- (0001) surface of β-Si3N4 bearing 6.0 F and 6.0 NH per nm², one impact of a neutral 50 eV Ar atom, normal impact, in-plane distance from the aim point 0.15 Å for H (height 0.7 Å) and 0.52 Å for N (depth 0.2 Å), sample at 0 K, depths referenced to the topmost host atom, negative outward: r²SCAN molecular dynamics (remark: one trajectory, not a mean) r(projectile–nearest atom) at t = 0.8 fs 2.96 angstrom, r(projectile–nearest atom) at t = 5 fs 2.31 angstrom, r(projectile–nearest atom) at t = 9.2 fs 1.68 angstrom, r(projectile–nearest atom) at t = 13.5 fs 1.26 angstrom, r(projectile–nearest atom) at t = 16.7 fs 1.45 angstrom, r(projectile–nearest atom) at t = 18.3 fs 1.65 angstrom
- bare monoclinic HfO2(-111), one impact of a neutral 50 eV Ar atom, incident at 30° from the normal, on a line that passes 1.97 Å from O 1.0 Å below the top and 0.48 Å from Hf 1.5 Å below the top, slab at 0 K, depths below the host's highest atom, negative above it: r²SCAN molecular dynamics (remark: one trajectory, not a mean) r(projectile–nearest atom) at t = 0.8 fs 3.67 angstrom, r(projectile–nearest atom) at t = 5 fs 3.31 angstrom, r(projectile–nearest atom) at t = 9.2 fs 3.05 angstrom, r(projectile–nearest atom) at t = 13.4 fs 2.67 angstrom, r(projectile–nearest atom) at t = 17.6 fs 2.30 angstrom, r(projectile–nearest atom) at t = 21.9 fs 1.95 angstrom
- substrate-free single-layer h-BN, one impact of a neutral 5 eV H atom, normal impact, line of incidence missing the top B by 0.71 Å and the top N by 0.73 Å, substrate at 0 K, z measured downward from the highest host atom, z < 0 above: r²SCAN molecular dynamics (remark: one trajectory, not a mean) r(projectile–nearest atom) at t = 0.3 fs 2.85 angstrom, r(projectile–nearest atom) at t = 2.3 fs 2.25 angstrom, r(projectile–nearest atom) at t = 4.4 fs 1.66 angstrom, r(projectile–nearest atom) at t = 6.7 fs 1.11 angstrom, r(projectile–nearest atom) at t = 8.5 fs 0.95 angstrom, r(projectile–nearest atom) at t = 11.5 fs 1.23 angstrom
- reconstructed F-terminated a-SiO2 surface, one impact of a neutral 50 eV Ar atom, tilted 30° from normal incidence, impact parameter 1.24 Å relative to O 2.6 Å under the top and 1.90 Å relative to Si 4.0 Å under the top, 0 K, depth referenced to the highest host atom (negative above): r²SCAN molecular dynamics (remark: one trajectory, not a mean; a learned potential made the glass) r(projectile–nearest atom) at t = 26.2 fs 1.82 angstrom, r(projectile–nearest atom) at t = 29.8 fs 1.69 angstrom, r(projectile–nearest atom) at t = 45 fs 2.53 angstrom, r(projectile–nearest atom) at t = 65.4 fs 2.00 angstrom, r(projectile–nearest atom) at t = 94.7 fs 2.54 angstrom, r(projectile–nearest atom) at t = 117.7 fs 3.42 angstrom
- monolayer of MoS2, one impact of a neutral 25 eV Xe atom, incident along the normal, aimed at a point 0.1 Å from the highest Mo atom, on a line that passes 1.77 Å from S at the top and 1.80 Å from S at the top, slab at 0 K, depths below the host's highest atom, negative above it: r²SCAN molecular dynamics (remark: one trajectory, not a mean) r(projectile–nearest atom) at t = 111.6 fs 2.83 angstrom, r(projectile–nearest atom) at t = 196.6 fs 2.52 angstrom, r(projectile–nearest atom) at t = 230.5 fs 2.74 angstrom, r(projectile–nearest atom) at t = 255.4 fs 3.24 angstrom, r(projectile–nearest atom) at t = 303.7 fs 4.47 angstrom
- initially bare Si(100), with buckled dimers (p(2×2)), after adding 13.5 F per nm², one impact of a neutral 25 eV Ne atom, incident along the normal, aimed at a point 0.1 Å from the highest Si atom, on a line that passes 1.30 Å from F 0.8 Å above the top and 1.50 Å from F 0.6 Å above the top, slab at 0 K, depths below the host's highest atom, negative above it: r²SCAN molecular dynamics (remark: one trajectory, not a mean) r(projectile–nearest atom) at t = 34.4 fs 2.57 angstrom, r(projectile–nearest atom) at t = 43.4 fs 2.50 angstrom, r(projectile–nearest atom) at t = 52.3 fs 2.53 angstrom, r(projectile–nearest atom) at t = 61.2 fs 2.78 angstrom, r(projectile–nearest atom) at t = 70.1 fs 3.18 angstrom
- bare (100) face of W, one impact of a neutral 25 eV He atom, incident at 90° to the surface plane, undeflected path 1.45 and 1.35 Å from W atoms at the top and 1.5 Å below it, respectively, target temperature 0 K, depth increasing inward from the highest host atom: r²SCAN molecular dynamics (remark: one trajectory, not a mean) r(projectile–nearest atom) at t = 409.5 fs 1.80 angstrom
- half-monolayer O on Mo(110), (2×1) structure with O in threefold-coordinated hollow sites, one impact of a neutral 35 eV Ar atom, at normal incidence, aiming point 0.1 Å from the highest-lying atom (O), impact line 0.10 Å from O 1.1 Å higher than the top and 1.65 Å from Mo at the top, slab temperature 0 K, depths taken below the host's highest atom, negative above it: r²SCAN molecular dynamics (remark: one trajectory, not a mean) r(projectile–nearest atom) at t = 73.2 fs 2.86 angstrom, r(projectile–nearest atom) at t = 91.4 fs 3.11 angstrom, r(projectile–nearest atom) at t = 109.5 fs 3.43 angstrom, r(projectile–nearest atom) at t = 127.5 fs 3.84 angstrom
- bare amorphous Al2O3, one impact of a neutral 25 eV Ar atom, perpendicular impact on a slab at 0 K, lateral offsets of 0.83 Å from O lying 1.5 Å below the uppermost host atom and 1.21 Å from Al lying 1.9 Å below it, depth negative above that atom: r²SCAN molecular dynamics (remark: one trajectory, not a mean; a learned potential made the glass) r(projectile–nearest atom) at t = 48.3 fs 2.13 angstrom, r(projectile–nearest atom) at t = 86.6 fs 2.60 angstrom, r(projectile–nearest atom) at t = 136.4 fs 2.59 angstrom, r(projectile–nearest atom) at t = 154.8 fs 2.68 angstrom, r(projectile–nearest atom) at t = 173.2 fs 3.06 angstrom, r(projectile–nearest atom) at t = 206.9 fs 3.75 angstrom
- Ge(100)-(2×1):Cl with one Cl per dimer Ge atom, one impact of a neutral 25 eV Ar atom, normal incidence, impact parameter 0.71 Å to Ge (2.6 Å below the top) and 1.29 Å to another Ge (4.0 Å below the top), slab at 0 K, depths below the host's highest atom, negative above it: r²SCAN molecular dynamics (remark: one trajectory, not a mean) r(projectile–nearest atom) at t = 1.2 fs 3.69 angstrom, r(projectile–nearest atom) at t = 7.1 fs 3.22 angstrom, r(projectile–nearest atom) at t = 13 fs 2.83 angstrom, r(projectile–nearest atom) at t = 19 fs 2.55 angstrom, r(projectile–nearest atom) at t = 25.2 fs 2.46 angstrom, r(projectile–nearest atom) at t = 31.4 fs 2.57 angstrom
- GaN(0001) with θ(Cl) = 3/4 ML, 1 ML being one per top Ga, one impact of a neutral 25 eV Xe atom, normal impact, in-plane distance from the aim point 1.42 Å for Cl (height 1.8 Å) and 0.16 Å for Ga (depth 0.1 Å), sample at 0 K, depths referenced to the topmost host atom, negative outward: r²SCAN molecular dynamics (remark: one trajectory, not a mean) r(projectile–nearest atom) at t = 1.3 fs 4.09 angstrom, r(projectile–nearest atom) at t = 11.6 fs 3.51 angstrom, r(projectile–nearest atom) at t = 22.3 fs 2.94 angstrom, r(projectile–nearest atom) at t = 33.1 fs 2.48 angstrom, r(projectile–nearest atom) at t = 46.7 fs 2.31 angstrom, r(projectile–nearest atom) at t = 62.3 fs 2.55 angstrom